Calculated properties

- an O vacancy with added H near the interface of amorphous Al2O3 on ZnO(11-20), 0.5 Å into the amorphous Al2O3 from interface 1: HISS (remark: one site in one model; the passivant doesn't stay bonded at the defect; its depth differs with its charge; the same calculation in HSE06 missed its lab check) ε(+3/+1) − E_VBM, ZnO 3.02 eV